Q: What does r2SCAN+rVV10 give for the band of the antisymmetric deformation of CH3 bonded to N (12 modes per cell) at the reacting site after the step O-H* + Mo(NMe2)4 → O-Mo(NMe2)3* + HNMe2 on α-cristobalite SiO2(101) with 4.9 single silanols per nm² (1.6 nm² cell) (remark: such values missed their lab check in r2SCAN+rVV10; the product may have lower forms)?
A: The intensity-weighted band center in the harmonic approximation is 1475 cm-1 and the harmonic vibrational frequency upon H-to-D isotopic substitution is 1061 cm-1.